With DFT (r2SCAN), we obtain for the (211) facet of Al1 Co7 (Fm-3m) a surface energy γ of 2.54 J m-2.
With DFT (r2SCAN), we obtain for the (-111) facet of Cs24 Sb2 Sn7 Te23 (P1) a surface energy γ of 0.18 J m-2.
With DFT (r2SCAN), we obtain for LuPdIn (P-62m) a formation enthalpy of -0.86 eV/atom.
Calculations on C2 Ta1 U1 (R-3m) with DFT (r2SCAN) yield a V/N of 12.9 Å³/atom.